{"compound": "anti-ThCr2Si2-type BiLa₂O₂", "system": "Li substituting for Bi, site fraction 1/5", "method": "vdW-DF3-opt1", "remark": "doubtful: it includes the strain energy of another functional's geometry", "energy of substitution [eV]": 1.43}